DFT results

beta-silicon carbide, substitutional cobalt impurity at the silicon site (CoSi), net spin 3 μB at charge 0 and 4 μB at charge -1, in a metastable form at charge 0 by HSE06 (remark: the spin is unsure; such energies were too low in their lab check) -> E_em for electron capture at q = 0 (vertical, if radiative) 1.00 eV, vertical optical ionization energy, electron to the conduction band, initial charge state -1 1.56 eV, vertical PL energy, valence band hole captured by the defect at q = -1 0.67 eV, optical ionization energy (vertical) for hole detrapping from charge 0 1.23 eV
w-aluminum nitride, nitrogen interstitial (Nᵢ), net spin 1 μB at charge +2 and 2 μB at charge +1 by r2SCAN (remark: one charge would lose its carrier to a band; such energies were too low in their lab check) -> E_em for electron capture at q = +2 (vertical, if radiative) 3.83 eV, optical ionization energy (vertical) for hole detrapping from charge +2 1.08 eV